First-principles data

With DD-RSH-CAM, we obtain for Ge substituting for Ga in Ga2Se2Te [I41md] (1 in 16) a calculated energy gap between occupied and unoccupied states of 1.071 eV, a M_tot per cell of 1 μ_B and a largest on-site spin moment of 0.289 μ_B.
With PBEsol, we obtain for a Re dopant on an Al site in A15 V3Al (dopant: Re, 25%) a near-Fermi-level density of states (DOS, window half-width ≈ 0.4 eV) of 1.158 states/eV per atom.
Calculations on NbPtSi [Pnma, No. 62] with HSE06 (remark: doubtful: it includes the strain energy of another functional's geometry) yield a formation energy of -0.96 eV/atom.
With r²SCAN+D3(BJ), we obtain for AgP2F12 [P-1, No. 2] a formation energy of -2.46 eV/atom.
Calculations on Zr6MoWN12 [Cm] with r²SCAN yield a conduction-band effective mass of 0.95 m_e.
Calculations on the (0 0 1) facet of SrPtIn [P2_13, No. 198] (t_film = 14.0 Å) with vdW-DF3-opt1 yield a work function φ of 3.78 eV.
With TM, we obtain for HfSTe [P3m1, No. 156] a calculated band gap of 0.00 eV.
With r²SCAN+rVV10, we obtain for the (1 1 0) facet of FeNi2 [I4/mmm, No. 139] (t_film = 7.0 Å) a work function φ of 4.75 eV.
With PBEsol, we obtain for a Mn dopant on a Fe site in TaVFe4 [F-43m, No. 216] (1/16 substitution) (remark: doubtful) an energy of substitution of -0.02 eV.
Calculations on IrRh2Co4Ni [I4/mmm, No. 139] with MACE-MPA-0 (machine-learned potential) yield a volume per atom of 12.5 A^3/atom.
With HSE06, we obtain for a neutral Ga-on-Te antisite in a sheet of Ga2TeSe (32-atom cell) (remark: doubtful) a conduction band minimum below the vacuum level of 4.66 eV.
Calculations on the (0 0 1) facet of TaW3Mo8 [Immm, No. 71] (t_film = 9.4 Å) with PBEsol yield an E_surf of 3.70 J/m^2.
With PBEsol, we obtain for Zr3Co2PdAl3 [P-62m, No. 189] a calculated band gap of 0.00 eV.
Calculations on Mg4Zn3HgF8 [R-3m, No. 166] with r²SCAN+SOC (remark: doubtful: it includes the strain energy of another functional's geometry) yield a formation energy of -2.60 eV/atom.
With optB88-vdW, we obtain for the (11-20) surface of La2BiTe [R-3m] (6.9 Å film) (remark: doubtful: it includes the strain energy of another functional's geometry) an E_surf of 0.93 J/m^2.
With PBEsol, we obtain for a neutral Si interstitial in SnSi15 [P3m1] (64-atom cell, Si-rich) (remark: doubtful: a label or description may not fit the structure that was computed) a formation energy of 1.68 eV.
Calculations on the (11-20) facet of FeCo5Pd2 [P3m1, No. 156] (t_film = 5.1 Å) with PBEsol yield a work function φ of 4.62 eV.
With HSE12, we obtain for a neutral Hf monovacancy (site 2 of 4) in a sheet of Hf4S7Se (36 atoms/cell) (remark: doubtful: a hybrid seldom loses a moment, so this one has probably kept a false state from its start) a calculated largest gap near EF of 1.423 eV, a M_tot per cell of 0.000 μ_B and a largest on-site spin moment of 0.546 μ_B.
With r²SCAN+rVV10, we obtain for Ti4AlSiC2 [P-6m2, No. 187] a near-Fermi-level density of states (DOS, window half-width ≈ 0.4 eV) of 0.372 states/eV per atom.
Calculations on W2AlInO8 [Cm] with HSE06 yield a calculated band gap of 2.03 eV.
With r²SCAN, we obtain for a neutral Mg-on-Sc antisite in MgSc3O [Pm-3m, No. 221] (40-atom cell, chemical potentials of the pure elements) a formation energy of 0.99 eV.
Calculations on a neutral O monovacancy (site 4 of 4) in ZnV2O4 [R3m, No. 160] (28 atoms/cell) with r²SCAN yield an average outward breathing displacement of the defect's nearest neighbours of -0.164 Å and a maximum host-atom displacement Δr_max of 0.711 Å.
With HSEsol, we obtain for the (0 0 1) facet of Mg3Zr4 [I4/mmm, No. 139] (t_film = 16.9 Å) (remark: doubtful: it includes the strain energy of another functional's geometry) an E_surf of 0.99 J/m^2.
With r²SCAN, we obtain for a neutral S monovacancy in a sheet of WSTe (36 atoms/cell) a calculated largest gap near EF of 0.971 eV and a calculated energy gap between occupied and unoccupied states of 0.971 eV.